DFT results

According to r2SCAN on r2SCAN+rVV10 geometries, a Sn atom (in Cl2Sn; bonded to 2 Cl, and to Si of the surface) of reacted SnCl4 (split into Cl2Sn (on Ni and Si) and 2 × Cl (on Si)) on bare NiSi(010), in the setting Pnma, whose b is the shortest axis (coverage 0.89 per nm²) (remark: the thin slab distorts; the surface is metastable, as it has a lower form; other products may be lower) has a Bader charge of Sn (ground state) of 0.95 e, a Bader charge of Sn (with the core hole, counting its charge) of 0.91 e and an adsorbate's gain of Bader electrons with the core hole (which overstates the charge transfer) of 0.94.

According to r²SCAN, interstitial Sn in amorphous AlN (charge state +1, averaged over cells) (remark: a learned potential made the glass; charge or spin leaves the guest in some cells) has a Bader charge of Sn (at the transition state of migration) of 0.74 e, a net spin moment (at the transition state of migration) of 1 μB, a distance from Sn to its nearest atom (at the transition state of migration) of 2.06 Å and a strain energy of the glass (at the transition state of migration) of 6.31 eV.